According to r²SCAN, Sr4MnVO8 (Cmmm) has a calculated k-mesh bandgap (can be wider than the actual bandgap, values under 0.1 eV given as 0) of 0.37 eV.
According to GGA-PBE, WV3Hf9As (P6_3/mmc, hexagonal) has a calculated k-mesh bandgap (can be wider than the actual bandgap, values under 0.1 eV given as 0) of 0.00 eV.
According to GGA-PBE, CdNi7Ho2P3 (I-4m2, tetragonal) (remark: 4f levels left out) has a calculated k-mesh bandgap (can be wider than the actual bandgap, values under 0.1 eV given as 0) of 0.00 eV.
At the PBE+U level, HfCo3Rb2F12 (R-3m, rhombohedral) shows a calculated k-mesh bandgap (can be wider than the actual bandgap, values under 0.1 eV given as 0) of 3.21 eV.
At the r²SCAN level, Re2VSr4O12 (R-3, rhombohedral) shows a calculated k-mesh bandgap (can be wider than the actual bandgap, values under 0.1 eV given as 0) of 0.00 eV.
At the r²SCAN level, NiCrTi2O6 (R3, rhombohedral) shows a calculated k-mesh bandgap (can be wider than the actual bandgap, values under 0.1 eV given as 0) of 0.00 eV.
At the PBE+U level, AgCuNi2O4 (P63/mmc) shows a calculated k-mesh bandgap (can be wider than the actual bandgap, values under 0.1 eV given as 0) of 0.00 eV.
At the PBE+U level, Ni2P3O10 (P2_1/m, monoclinic) shows a calculated k-mesh bandgap (can be wider than the actual bandgap, values under 0.1 eV given as 0) of 0.00 eV.
According to r²SCAN, Co4Mn5Be3O16 (C2, monoclinic) has a calculated k-mesh bandgap (can be wider than the actual bandgap, values under 0.1 eV given as 0) of 0.64 eV.
At the GGA-PBE level, Pr4Ni7Si6 (Im-3m) (remark: 4f levels left out) shows a calculated k-mesh bandgap (can be wider than the actual bandgap, values under 0.1 eV given as 0) of 0.00 eV.
According to GGA-PBE, Bi9V4Hf (P4/n, tetragonal) has a calculated k-mesh bandgap (can be wider than the actual bandgap, values under 0.1 eV given as 0) of 0.00 eV.
At the r²SCAN level, OsCoLiO4 (P4_122, tetragonal) shows a calculated k-mesh bandgap (can be wider than the actual bandgap, values under 0.1 eV given as 0) of 0.00 eV.